Computed values

When PbCo2Zr2 (space group P4/mbm) is calculated with DFT-r2SCAN, the V/N is 17.9 Å³ per atom.